Crystal & Method & Remark & E_segr vs the solute in its ground-state site in bulk W (<0 = bound) [eV] \\
\hline
Si transport along the symmetric Σ13 (510)[001] tilt grain boundary in bcc W & RPBE & the same calculation in r2SCAN missed its lab check & -1.89 \\